a mean-field microkinetic model on RPBE//rev-vdW-DF2 (worse than guessing on published processes) run on thermal atomic layer deposition of copper on the Cu(111) surface using [Cu(iPr-amd)]2 followed by HCOOH, doses: 10 Pa for 2 s then 100 Pa for 10 s, with 5 s purges, iPr-amd: N,N'-diisopropylacetamidinate (remark: this model missed its lab check; the precursor already loosens a ligand as it lands; the model has no sink for the precursor's carbon, so any that stays limits growth; no growth of Cu; that may be false, as this functional puts deposition too far uphill) finished: net Cu GPC at 100 °C = 0.00 atoms/nm², net Cu GPC at 200 °C = 0.00 atoms/nm², net Cu GPC at 300 °C = 0.00 atoms/nm²